Crystal & Symmetry & Method & Result & observed \\
\hline
Li7RuRh & P3m1 & r2SCAN meta-GGA & density 3.32 g/cm³; cohesive energy 2.35 eV/atom; states at Fermi level 0.383 per eV per atom & - \\
CuRhO2 & P63/mmc & r2SCAN meta-GGA & density 7.04 g/cm³; energy above competing phases -36 meV/atom; cohesive energy 4.56 eV/atom & - \\
copper thiogallate (CuGaS2) & P21/m & r2SCAN+rVV10 & density 4.19 g/cm³; energy above competing phases 237 meV/atom; cohesive energy 3.81 eV/atom & CuGaS2 (I-42d): density 4.45 g/cm³ (single crystal) \\
ReO3 & P6322 & r2SCAN meta-GGA & density 8.60 g/cm³; energy above competing phases 83 meV/atom; states at Fermi level 0.20 per eV per atom & ReO3 (Pm-3m): density 7.43 g/cm³ \\
Li3PdH3 & P4/mmm & r2SCAN meta-GGA & density 3.34 g/cm³; energy above competing phases 28 meV/atom; cohesive energy 2.70 eV/atom; states at Fermi level 0.09 per eV per atom & - \\
montroydite (HgO) & Pnma & r2SCAN+rVV10 & density 11.23 g/cm³; energy above competing phases -417 meV/atom; cohesive energy 2.24 eV/atom & density 11.14 g/cm³ (298 K), cohesive energy 401.32 kJ/mol (298 K) \\
TiSi11N16 & P-4 & r2SCAN meta-GGA & density 3.52 g/cm³; energy above competing phases 126 meV/atom; cohesive energy 5.93 eV/atom & - \\
Y2Be2SiO7 & P-421m & r2SCAN meta-GGA & density 4.42 g/cm³; energy above competing phases -18 meV/atom; cohesive energy 6.81 eV/atom & density 4280 kg/m³ \\